Calculated properties

CaMgRu2O6 (space group P312) by DFT (PBEsol) (remark: not the ground state) -> formation energy referenced to the P6322 phases of CaRuO₃ and MgRuO₃ 15.05 meV/atom, polycrystalline Poisson's ratio ν (Hill average) 0.311, polycrystalline longitudinal sound velocity 6.238 km s⁻¹, transverse sound velocity v_t of the polycrystalline aggregate 3.268 km s⁻¹, Debye characteristic temperature from elastic data 475.6 K